Simulation summary

L21 Ru2CrGe, (111) face, terminated by half a layer of Ru, with Ge beneath, from the bulk band edges by DFT-r2SCAN → electron affinity (EA) 3.79 eV
KS2O3 [Cc], S vacancy, site 4a at 0.38 0.14 0.84 by r2SCAN with HSE06 band edges (remark: further charges may be stable) → unpaired electron number in the q = 0 state 0.00, unpaired electron number in the q = -1 state 1, unpaired electron number in the q = -2 state 0.00